First-principles data

- orthorhombic TaTi3Mo4 (Pmmm, #47): r²SCAN formation energy per atom -0.05 eV/atom